Simulation summary

formula, space group, case, functional, ¹⁷O principal hyperfine coupling constant (smallest in magnitude) [MHz], intermediate-magnitude principal value of the ¹⁷O hyperfine tensor [MHz], largest-magnitude principal value of the ¹⁷O hyperfine tensor [MHz], core-polarization contribution to the ¹⁷O isotropic hyperfine coupling constant [MHz]
theta-alumina, C2/m, "F_O–F_O center, charge -1, spin 1/2, on the O site with 3 Al at a mean 1.83 Å and the O site with 3 Al at a mean 1.79 Å, about C1 symmetry, nucleus: O with 3 Al at 1.79 to 1.84 Å, 3.36 Å from the atom with the most spin", HSE06, -44.3, -44.9, -56.9, 2.12